DFT results

| Crystal | Case | Method | Mean distance from Be to 4 As neighbours (for the defect's Be, 64-site cell, one k-point) [Å] |
|---|---|---|---|
| CuAu-type InGaAs2 | beryllium on the gallium site, model alloy with In and Ga in alternate (001) planes (real material mostly random), defect charge -1, D_2d local symmetry | RPBE at r2SCAN's lattice | 2.296 |